Crystal  Space group  System  Theory  Magnetization M [μB/atom]
TiCoGe  P-62m  +1.5% biaxial strain in the (0001) plane  GGA-PBE  0.13
monoclinic Co2FePd  P2_1/m, monoclinic  -  r²SCAN  1.73
Ti2NbVO8  C2/m  at 1.5 GPa  DFT-LDA  0.16
trigonal Mo2SSe7V2  P3m1, trigonal  on the lattice of Nb2Mo2SSe7  GGA-PBE  0.14
FeCo2Ni  P-6m2  -  GGA-PBEsol  1.52
trigonal AgAlCo  P3m1, trigonal  +1.6% biaxial strain in the (0001) plane  r²SCAN  0.52
orthorhombic CoFe3Ni4Pd4  Pmm2, orthorhombic  -  r²SCAN  1.32
MoVSe4  P-6m2  on the lattice of MoVS4  GGA-PBE  0.13